## BAlAs2 [Pmm2], under biaxial strain of -1.5% in the (001) plane
PET-OMat-S+D3(BJ) (machine-learned potential) results
remark: without LO-TO splitting
highest optical phonon frequency at Γ: 639 cm-1